bare AlN(10-10), F atom (bonded to Al of the surface) of reacted BF3 (split into BF2 (on Al and N) and F (on Al)), coverage 1.08 per nm²
functional: r2SCAN+rVV10
remark: other products may be lower
adsorbate–surface F–Al bond length: 1.66 angstrom
perpendicular height above the outermost heavy atom of the adsorbate-free substrate: 1.7 angstrom

amorphous Al2O3 with 7.2 F per nm², surface F atom (bonded to Al, and to Mg of the adsorbate; 0.2 Å above the adsorbate-free surface's top heavy atom; one of 2 alike) beside intact adsorbed MgCp2, coverage 0.90 per nm²
functional: r2SCAN+rVV10
remark: one small patch, and a learned potential made the glass; the surface is metastable, as it has a lower form; partly dissociated, with a bond stretched by over 18%; a bond of the surface opens
r(F-Al): 1.72 angstrom
F–Mg(ads) bond length: 1.97 angstrom